compound & space group & theory & formation energy from the elements [eV per atom] & experiment \\
\hline
MgZnGaS3Cl & P21/m & HSE06 & -1.19 & - \\
In2GaAlAs4 & I-4 & HSE06 & -0.43 & - \\
TaRuBe$_2$ & Fm$\bar{3}$m & r²SCAN & -0.15 & - \\
τ-boride Ni$_{20}$Al$_3$B$_6$ & - & r²SCAN & -0.40 & - \\
B2 RhIn & - & r²SCAN & -0.52 & - \\
TiAs$_2$O$_5$ & P$\bar{4}$2$_1$m & HSE06 & -1.92 & - \\
ZrTa$_2$N & P4/nmm & r²SCAN & -0.94 & - \\
Sr$_7$In & Cmcm & r²SCAN & -0.16 & - \\
Sr$_2$CuGaO$_3$S & P4/nmm & r²SCAN & -2.21 & - \\
CsGaSe$_2$-mC64 & - & r²SCAN & -1.17 & - \\
TiSi2 & Cmmm & r²SCAN & -0.41 & TiSi2 (orthorhombic, Fddd): formation enthalpy -42.9 kcal/mol, or -0.62 eV/atom \\
Ca$_{16}$Y$_{31}$CoO$_{64}$ & R$\bar{3}$m & r²SCAN & -3.57 & - \\